[r2SCAN with spin–orbit coupling] Fe2Co3Ni4 (C2/m): orbital moment per Fe atom for M ∥ [1 0 0.57] = 0.052 μB, orbital magnetic moment of iron with spins along the b axis = 0.052 μB
[r2SCAN with HSE06 band edges] Y3BiO3 (C2/m), N_{O} center, most favourable growth environment for this defect, position 4i, (x, y, z) = (0.34, 0, 0.99) (remark: further charges may be stable; Its formation energy is below zero at every Fermi level, so either the crystal takes up this defect in bulk, or a competing phase that would limit it isn't listed): ΔH_f (E_F = E_VBM + E_g/2) = -0.51 eV
[r2SCAN+rVV10 with HSE06 band edges] arsenene on BiClTe (remark: this method failed a lab check: barrier for holes): valence band lineup (bottom layer measured from the top layer) = -0.220 eV
[r2SCAN shifted to the HSE06 gap] KCdBe2F8 (C2/m): V-number = 7.2